formula	system	functional	remark	result
amorphous In-Ga-Zn oxide (In:Ga:Zn = 1:2:1)	O atom (neighbours Zn at 1.86 Å (which has 4 O), Zn at 1.93 Å (4 O), In at 2.08 Å (4 O); 2.63 Å from the defect) at an O vacancy holding one H (charge -1; as H on metal; the missing O was bonded to 1 In, 1 Ga and 1 Zn; nearest metals Ga at 1.6 Å, Zn at 1.7 Å, In at 2.5 Å, Zn at 3.2 Å and Ga at 3.2 Å)	HSE06 ΔSCF on r2SCAN geometries	not checked against measurements; a learned potential made the glass; metals trap two of the electrons, and in HSE06 such forms are almost never as stable as charge +1; without the cell's charged background, about 0.2 eV higher per unit of positive charge	O 1s BE shift vs. mean O BE of the defect-free film -0.64 eV
amorphous 3:2:1 indium-gallium-zinc oxide	O atom (bonded to 1 Ga and 2 Zn; 3.80 Å from the defect) at an O vacancy (charge 0; the missing O was bonded to 2 In and 1 Ga; nearest metals In at 1.7 Å, In at 1.9 Å, Ga at 2.6 Å, Ga at 3.1 Å and Ga at 3.4 Å)	HSE06 on r2SCAN geometries	such values missed their lab check; a learned potential made the glass	C_Q(¹⁷O) 5.72 MHz
one sulfur atom introduced into the amorphous Ti37Al27C36 structure	in one cell, at the highest saddle of the easiest endless path, with nearby atoms Al 2.39, Al 2.41, Ti 2.45, Ti 2.45, Ti 2.55, Al 2.74 Å away	r2SCAN	a learned potential made the glass; no mode is imaginary here, as the unstable one also moves the host	lowest of the three normal-mode frequencies of sulfur in a rigid host 240 1/cm; S vibrational frequency (host atoms fixed, middle of three modes) 276 1/cm; ν_max of the three S modes (host fixed) 308 1/cm
4H-SiC(0001), with one OH on each top Si atom	ordered monolayer of the aminosilane C12H29NSi (O-H* + R-SiMe2(NMe2) → O-SiMe2R* + HNMe2, R = octyl), 3.05 molecules per nm², 1 per cell	BEEF-vdW on rev-vdW-DF2 geometries	this kind of calculation missed its lab check; on the hexagonally stacked one of this polytype's two terraces; such changes were mostly too negative; the uncoated slab has two close forms, which differ in work function	change in work function after coating, taken as the vacuum-level step with band bending neglected -0.05 eV